Simulation summary

Crystal & Symmetry & Case & Method & Remark & Magnetic moment [μB/atom] & experimental value \\
\hline
hcp Ni & - & - & LDA & - & 0.58 & Ni (fcc, Fm-3m): saturation moment per atom 0.604 μB \\
FeCo$_{3}$ & Pmmm & (110) surface, 6.0 Å film & GGA-PBEsol & - & 1.89 & - \\
cubic Mn3Ga & Fm-3m & - & GGA-PBEsol & not the ground state & 0.74 & Mn3Ga (cubic D0_3, Fm-3m): saturation moment per atom 0.133 μB (film, 300 K, on V-buffered MgO, possible atomic disorder) \\
MnRhP4 & P2/m & (110) surface, 9.7 Å film & GGA-PBEsol & - & 0.09 & - \\